Calculated properties

transition-state theory on r²SCAN+rVV10 gives the reaction AlHMe2 → C2H6Al* + H* (by C-H scission, on the surface's metal atoms; AlHMe2 = hydridodimethylaluminium) at a full inhibitor layer of butanethiol (bound by BuSH → C4H9S* + ½ H2; 5.6 per nm²), less one molecule per cell, on bare TiN(100) (1.78 nm² cell, gas at 10 Pa) (remark: not checked against measurements; from a constrained structure, not a true saddle; other bonds change too; the inhibitors move aside, over an unknown barrier; the reference layer relaxed to a lower form; with estimated vibrations) a common logarithm of the rate coefficient for the reverse process (per second) at 250 °C of 9.8.